PtV2 (001) surface in Fmmm, No. 69, 17.6 Å film by optB88-vdW (remark: doubtful: it includes the strain energy of another functional's geometry) => surface energy 3.48 J/m2
NpCs2Br6 (111) surface in Fm-3m, No. 225, 12.7 Å film by HISS => ionization energy 7.65 eV